With r2SCAN+rVV10, we obtain for Tl3Bi2AsTe6 in C2/m, No. 12 a distance between the nearest arsenic and tellurium atoms of 2.93 angstrom, a distance between the nearest bismuth and tellurium atoms of 3.13 angstrom and a distance between the nearest thallium and tellurium atoms of 3.33 angstrom.
With r²SCAN, we obtain for Ni2InSn2 in Pmmn, No. 59 a distance between the nearest nickel and tin atoms of 2.64 angstrom and a distance between the nearest nickel and indium atoms of 2.70 angstrom.
Calculations on LaNiRhGe2 in I-4m2 with r²SCAN yield a distance between the nearest nickel and germanium atoms of 2.44 angstrom, a distance between the nearest rhodium and germanium atoms of 2.44 angstrom and a distance between the nearest lanthanum and germanium atoms of 3.25 angstrom.
Calculations on TlZnInSe3 in P21/m, No. 11 with r2SCAN+rVV10 yield a distance between the nearest zinc and selenium atoms of 2.45 angstrom, a distance between the nearest indium and selenium atoms of 2.70 angstrom and a distance between the nearest thallium and selenium atoms of 3.24 angstrom.
Calculations on K2Pb2Se2S in C2/m, No. 12 with r2SCAN+rVV10 yield a distance between the nearest lead and selenium atoms of 2.78 angstrom, a distance between the nearest lead and sulfur atoms of 2.82 angstrom and a distance between the nearest potassium and sulfur atoms of 3.11 angstrom.
With r²SCAN, we obtain for HfCr2Al5 in I4/mmm, No. 139 a distance between the nearest chromium and aluminum atoms of 2.63 angstrom and a distance between the nearest hafnium and aluminum atoms of 2.85 angstrom.
Calculations on TiCu4Ag in F-43m, No. 216 with r²SCAN yield a Cu–Cu nearest-neighbor distance of 2.41 angstrom, a distance between the nearest copper and silver atoms of 2.82 angstrom and a distance between the nearest titanium and copper atoms of 2.82 angstrom.
Calculations on Gd3ZrO in Pm-3m, No. 221 with r²SCAN yield a distance between the nearest gadolinium and oxygen atoms of 2.45 angstrom and a distance between the nearest gadolinium and zirconium atoms of 3.47 angstrom.